Formula	System	Theory	Remark	⁶⁷Zn NMR quadrupolar coupling parameter C_Q [MHz]
amorphous InGaZnO4 of low density (5.24 g/cm³)	Zn atom (bonded to 4 O; 3.74 Å from the defect) at interstitial H (charge -1; as H on metal; nearest metals Ga at 1.5 Å, Ga at 2.8 Å, Zn at 3.0 Å, Ga at 3.1 Å and Zn at 3.7 Å)	LAK on r2SCAN geometries	such values missed their lab check; a learned potential made the glass; usually not the lowest form at this charge	-31.7